interstitial H near the interface of amorphous Al2O3 on β-Ga2O3(-201) (0.0 Å into the β-Ga2O3 from interface 2, bonded to 1 O at charge +1, bonded to 1 Ga at charge -1) was studied in TASK (remark: one site in one model; its depth differs with its charge; the same calculation in HSE06 missed its lab check), where its Fermi-level position of the +1/-1 charge-state crossover above the β-Ga2O3 VBM equals 3.33 eV.
Within transition-state theory on optB88-vdW//r2SCAN+rVV10, the reaction [C5H5N]* + Ru(PhEt)(Et-chd) → [C5H5N]Ru(PhEt)* + Et-chd (Ru(PhEt)(Et-chd) = (1-ethyl-1,4-cyclohexadiene)(ethylbenzene)ruthenium) at a full inhibitor layer of pyridine (bound by pyridine → pyridine*; 2.5 per nm²) on bare Ru(0001) (1.57 nm² cell, gas at 10 Pa) (remark: not checked against measurements; a spectator ligand has slipped on or left its metal; from a constrained structure, not a true saddle; with estimated vibrations) is found to have a log10(r_net / s⁻¹) per site at 150 °C, competing reactions neglected of -11.1, a log10(r_net / s⁻¹) per site at 250 °C, competing reactions neglected of -9.0 and a log10(r_net / s⁻¹) per site at 350 °C, competing reactions neglected of -7.6.
electron-impact dissociative attachment of SiCl2(NH3) gas forming SiCl(NH3) and Cl⁻ was studied in CCSD(T)//ωB97X-D3(BJ) (remark: not checked against measurements), where its thermochemical onset at 0 K equals 0.90 eV.
Vacancy-mediated migration of tungsten in hexagonal Ti (titanium) (P63/mmc) (Ti-site substitutional–vacancy pair, vacancy also on the Ti site) was studied in r2SCAN (remark: not checked against measurements; a lower path may be missing), where its barrier to migration parallel to the (001) plane equals 0.61 eV, its upper-bound activation energy for migration in three dimensions equals 0.63 eV and its peak energy of the highest impurity–vacancy exchange step, measured from the most strongly bound impurity–vacancy pair equals 0.61 eV.